Simulation summary

When a Ga atom (neighbours O at 1.85, 1.85 and 1.88 Å; H at 1.64 Å; nearest metal Ga at 3.03 Å; 1.64 Å from the defect) at an O vacancy holding two H (charge +2; as one H on metal and a hydroxyl; the missing O was bonded to 1 In, 1 Ga and 1 Zn; nearest metals Ga at 1.8 Å, In at 2.1 Å, Zn at 2.6 Å, Ga at 3.1 Å and Zn at 3.8 Å) in amorphous InGaZnO4 with a low mass density of 4.75 g cm⁻³ is calculated with LAK ΔSCF on r2SCAN geometries (remark: not checked against measurements; a learned potential made the glass; without the cell's charged background, about 0.2 eV higher per unit of positive charge), the ΔBE(Ga 2p) relative to the Ga mean in the defect-free film is 1.04 eV.
We ran LAK ΔSCF on r2SCAN geometries on a Ga atom (neighbours O at 1.95, 1.97, 1.97, 1.98, 2.02 and 2.07 Å; nearest metal Ga at 2.84 Å; 3.64 Å from the defect) at an O vacancy (charge +2; the missing O was bonded to 1 In and 2 Ga; nearest metals In at 2.1 Å, Ga at 2.3 Å, Ga at 2.5 Å, Ga at 2.6 Å and Ga at 3.5 Å) in amorphous indium gallium zinc oxide with an atomic ratio of In:Ga:Zn = 2:3:1 (remark: not checked against measurements; a learned potential made the glass; without the cell's charged background, about 0.2 eV higher per unit of positive charge) and found that its ΔBE(Ga 2p) relative to the Ga mean in the defect-free film is -0.36 eV.